Simulation summary

Ta-V-Ni compound TaVNi (#74) by r2SCAN => ΔE_f -0.18 eV atom⁻¹
Ca-Ir-In-Al compound Ca2Ir2InAl3 (#8) by r2SCAN => Fermi-level DOS including spin-orbit effects 0.46 per eV per atom
BrF4FeHg (#12) by r2SCAN+U+rVV10 shifted to the HSE06 gap => refractive index along the b axis at 589 nm 1.70, real part of the refractive index at 589 nm with the electric field 4° off the a axis 1.76, refractive index at 589 nm nearly normal to the ab plane 1.96
LiPr2RhO6 (P21/c) by r2SCAN => local magnetic moment on Rh excluding 4f moments 0.91 Bohr magnetons
Sr-Cu-Ga compound SrCu4Ga4 (#87) by r2SCAN => Bader volume averaged over Sr sites 21.2 Å3, Bader volume averaged over Cu sites 17.7 Å3, Bader volume averaged over Ga sites 16.6 Å3
DyCuPb (P63mc) by r2SCAN (remark: metallic, and in good metals electrons carry most of the heat) => electron thermal conductivity k_e at 300 K (WF law) 28 W/mK, bulk-to-shear modulus ratio 1.52, compressional wave velocity 3.70 km s⁻¹, shear wave velocity 2.19 km s⁻¹, mean acoustic wave velocity 2.43 km s⁻¹, θ_Debye 257 K, minimum lattice thermal conductivity 0.57 W/mK
potassium americium bromide KAm2Br6 (#162) by r2SCAN+rVV10 => d_NN(Am–Br) 2.93 Å, d_NN(K–Br) 3.25 Å
O9P3Pd (#2) by r2SCAN => stiffness matrix element C24 -4.9 GPa, stiffness matrix element C25 -8.9 GPa, stiffness matrix element C26 2.2 GPa, stiffness matrix element C34 7.1 GPa, stiffness matrix element C35 -10.5 GPa, stiffness matrix element C36 -3.4 GPa